Simulation summary

Task: estimate the DD-RSH-CAM result for In on Hf's site in monoclinic HfO2 (P21/c) (remark: this charge state isn't settled).
Answer: In–O nearest-neighbour bond length for charge +3 2.00 Å and off-center displacement of In (charge state +3) 0.73 Å